Calculated properties

crystal, space group, case, theory, result
Ba3GaAs3, Cmce, -, r2SCAN+rVV10, mean Bader effective charge QB of Ba 1.32 e; mean Bader effective charge QB of Ga 0.50 e; mean Bader effective charge QB of As -1.49 e
Ta4GaC3, "P63/mmc, no. 194", -, r2SCAN meta-GGA, D(EF) 0.30 per eV per atom
Sr2CoO4, P21/c, -, r2SCAN+U, hole band mass in a direction inclined at 3° to [001] 15 m0; hole eff. mass (b direction) 25 m0; hole effective mass mh* at 3° from the (100) normal 32 m0
K3AsBr6, "P21/c, no. 14", -, r2SCAN+rVV10, Vzz(As) 1.11 ×10²¹ V/m²; ηQ(As) 0.07; abs(CQ) for As 8.35 MHz; position of the highest-frequency peak in the arsenic NQR spectrum 4.18 MHz
Sr2CuAuSb2, "P-6m2, no. 187", -, r2SCAN+rVV10, V/N 26.8 Å3/atom
Zr2TaRu3, "Cmmm, no. 65", 99Ru Mössbauer parameters, r2SCAN meta-GGA, ⟨δ⟩ relative to Ru metal -0.05 mm/s
CsRb2Au3Sb2, "R-3m, no. 166", -, r2SCAN+rVV10, computed direct band gap 1.37 eV; computed Eg^SOC 1.16 eV
MgFeGeO4, "Imma, no. 74", -, r2SCAN+U, average atomic basin volume of magnesium from Bader analysis 4.5 Å^3; average atomic basin volume of iron from Bader analysis 8.9 Å^3; average atomic basin volume of germanium from Bader analysis 7.8 Å^3; average atomic basin volume of oxygen from Bader analysis 12.9 Å^3
AgCo2F12, "P-1, no. 2", -, r2SCAN+U+rVV10, Ag 4d orbital occupancy per atom 8.6; barycentre of the filled part of the Ag 4d band referenced to the valence band edge Ev -4.28 eV; Co 3d orbital occupancy per atom 6.5; barycentre of the filled part of the Co 3d band referenced to the valence band edge Ev -5.37 eV; F 2p orbital occupancy per atom 5.5; barycentre of the filled part of the F 2p band referenced to the valence band edge Ev -2.11 eV
HfMnNi6, "P4/mmm, no. 123", -, r2SCAN meta-GGA, unscreened plasma energy of the conduction electrons 3.63 eV; lowest bare plasma energy over all polarisations 2.55 eV; lowest plasmon energy ħω_pl 15.11 eV; fraction of incident sunlight absorbed by an opaque specimen 40 %; luminous transmittance of a 10 nm thick film 14 %; width of the photon-energy range with hyperbolic dispersion 0.00 eV
Ag3AlSn, "P21/m, no. 11", -, r2SCAN meta-GGA, V/N 18.6 Å3/atom
K2Cd2TeO6, "C2/m, no. 12", -, r2SCAN meta-GGA, rate of change of the band gap with pressure 59.6 meV/GPa; computed bandgap volume deformation potential αV -3.95 eV; computed dE_g^dir/d ln V -3.76 eV; bulk modulus under hydrostatic loading 66.3 GPa
RbPtNpS3, "Cmcm, no. 63", -, r2SCAN+rVV10, D(EF) 0.28 per eV per atom
MgBeSe2, I-42d, -, r2SCAN meta-GGA, energy separation between the two highest valence bands 0.00 eV
CaGa2Sb2O7, R32, -, r2SCAN shifted to the HSE06 gap, photon energy hν at the 1 per micron onset of direct absorption 4.52 eV; computed offset of the absorption onset above the band gap 0.27 eV; photon energy hν at the 10 per micron onset of direct absorption 4.53 eV; α_direct at λ = 589 nm 0.00 per μm; photovoltaic efficiency limit of a 0.5 μm film from direct optical transitions 0.0 %
YPdAg2, "Cmcm, no. 63", -, r2SCAN meta-GGA, heat of formation -0.43 eV atom⁻¹